Simulation summary

[PBEsol on HSE06 geometries] 4H-SiC (P63mc, no. 186), Mg–O defect pair (Mg(Si)–O(C)), 4H, charge state -1, S = 1/2, hexagonal C and quasi-cubic Si sites, approximately Cs symmetry: spin population summed over all C atoms = 0.30 electrons, spin population summed over all Mg atoms = 0.00 electrons, spin population summed over all O atoms = 0.03 electrons, spin population summed over all Si atoms = 0.67 electrons